Calculated properties

| compound | case | method | remark | min. lattice const. [Å] | second-largest lattice parameter [Å] | largest unit cell length [Å] | V/Z [Å³] | largest atomic shift from an ideal position [Å] |
|---|---|---|---|---|---|---|---|---|
| anatase TiO2 co-doped with 1 Sc on Ti and 1 Cl on O sites per 16 formula units | lowest-energy ordering sampled, stress-free Pm structure | r2SCAN+rVV10 | not checked against measurements | 3.785 | 3.835 | 9.608 | 34.86 | 0.89 |
| anatase TiO2 with 1 Nd for Ti and 1 interstitial H in 16 formula units | lowest arrangement found, stress-free, space group Pm | r2SCAN+rVV10 | not checked against measurements | 3.780 | 3.793 | 9.933 | 35.60 | 0.68 |
| lanthanum- and vanadium-doped TiO2 anatase (1 La and 1 V in place of titanium in 16 formula units) | space group P1, fully optimized lattice, most stable atomic arrangement found | r2SCAN+rVV10 | not checked against measurements | 3.782 | 3.785 | 9.872 | 35.32 | 0.89 |
| (Mg, Sb) co-doped TiO2 in the α-PbO2 structure (4 Mg and 8 Sb on Ti sites per 12 f.u.) | lowest-energy configuration found, relaxed to zero stress, space group P-1 | r2SCAN+rVV10 | not checked against measurements; the α-PbO2-type cell's phonons weren't tested | 4.642 | 5.109 | 5.627 | 33.35 | 0.19 |